Simulation summary

TaAu2 (P6/mmm) was studied in SCAN, where its density of states within about 0.2 eV of the Fermi energy equals 0.282 states/eV per atom and its avg. Fermi velocity v_F equals 7.023 10⁵ m/s.

LaScSe₂ (R3m) (using the YScSe₂ cell parameters) was studied in PBEsol, where its density of states within about 0.2 eV of the Fermi energy equals 0.374 states/eV per atom, its avg. Fermi velocity v_F equals 3.670 10⁵ m/s, its orientationally averaged unscreened plasma frequency equals 2.662 eV, its ⟨ρλ⟩ (orientational average) equals 32.16 10⁻¹⁶ Ω m², its ρ_0λ within the basal plane equals 28.31 10⁻¹⁶ Ω m² and its ρλ product along [001] equals 44.14 10⁻¹⁶ Ω m².

Within r²SCAN+rVV10, Ag2In (Pmmn) is found to have a density of states within about 0.2 eV of the Fermi energy of 0.246 states/eV per atom.

Sr₂NiP (Amm2) (using the Ca₂NiP cell parameters) was studied in PBEsol, where its density of states within about 0.2 eV of the Fermi energy equals 0.631 states/eV per atom, its avg. Fermi velocity v_F equals 2.701 10⁵ m/s, its orientationally averaged unscreened plasma frequency equals 2.681 eV and its ⟨ρλ⟩ (orientational average) equals 21.41 10⁻¹⁶ Ω m².

NbRh2Cu (Fm-3m) was studied in PBEsol, where its density of states within about 0.2 eV of the Fermi energy equals 0.272 states/eV per atom, its avg. Fermi velocity v_F equals 4.604 10⁵ m/s, its Voigt–Reuss–Hill shear modulus equals 42.24 GPa, its VRH Young's modulus equals 119.8 GPa, its elastic modulus C11 equals 246.9 GPa and its elastic modulus C12 equals 240.2 GPa.

SrZnIn₂Sn (I4mm) was studied in OFR2, where its density of states within about 0.2 eV of the Fermi energy equals 0.260 states/eV per atom.

Within r²SCAN+SOC, TaNbMo (Imma) is found to have a density of states within about 0.2 eV of the Fermi energy of 0.449 states/eV per atom.

RbSrMgIn (F-43m) (using the BaSrMgIn cell parameters) was studied in PBEsol, where its density of states within about 0.2 eV of the Fermi energy equals 0.873 states/eV per atom, its avg. Fermi velocity v_F equals 3.910 10⁵ m/s, its orientationally averaged unscreened plasma frequency equals 3.292 eV and its ⟨ρλ⟩ (orientational average) equals 20.20 10⁻¹⁶ Ω m².